First-principles data

With r2SCAN+D3(BJ), we obtain for vanadium diselenide in P6$_{3}$/mmc (keeping the VS$_{2}$ lattice) a lowest zone-center optical phonon frequency (negative if imaginary) of 41.12 1/cm.